When a C atom (bonded to 3 H and C; one of 2 alike) of intact adsorbed AlMe2(OiPr) on clean GaAs(110) (coverage = 0.74/nm2) is calculated with r2SCAN+rVV10, the bonded C–H distance is 1.09 angstrom, the r(C-C) is 1.51 angstrom and the height relative to the topmost heavy atom of the surface before adsorption is 2.9 angstrom.

When C_O–Si_Zr in baddeleyite (ZrO2) (charge +1, spin 1/2, on the O site with 4 Zr at a mean 2.21 Å, about C1 symmetry, nucleus: Zr with 7 O at 2.02 to 2.31 Å, 3.21 Å from the atom with the most spin) is calculated with DD-PBE0 on HSE06 geometries (remark: this charge is never the stable one; the isotropic part lacks core polarization), the axial hyperfine parameter b of ⁹¹Zr (defined by A∥ = a + 2b) is -1.34 MHz.

We ran r2SCAN+rVV10 on a gain peak (mostly the antisymmetric deformation of CH3 bonded to C) in the infrared difference spectrum (after less before, reacting groups only, field normal to the surface, 20 cm-1 line width) of the step ZnEt2 → ZnEt* + Et* on bare Ru(0001) (1.0 nm² cell) (remark: not checked against measurements; the product may have lower forms) and found that its integrated absorption intensity A gained per cell, as for one IR line of equal height is 1.7 km/mol.

When the aqueous equilibrium [HfCl3(H2O)4]⁺ + Cl⁻ ⇌ [HfCl4(H2O)2] + 2 H2O is calculated with PBE0-D3(BJ)/SMD//B3LYP-D4 with no outer waters (remark: the same calculation in ωB97M-V/SMD missed its lab check; the method's mean absolute error on like measurements is 10.0 log units), the log10 of the association constant at 25 °C is 11.0.